Task: estimate the DFT (r2SCAN) result for Pd on Ge's site at the Lomer edge dislocation in Ge (space group Fd-3m) (Burgers vector 1/2⟨110⟩, line along ⟨110⟩, glide plane (001), core structure: 5/7 ring, one defect per 16.1 Å of line) (remark: the crystal between the cell's cores is strongly sheared).
Answer: distance from Pd to its nearest atom (in the bulk, charge 0) 2.40 Å, Löwdin charge of Pd (in the bulk, charge 0) 0.40 e and relaxation volume (in the bulk, charge 0) -1.5 Å³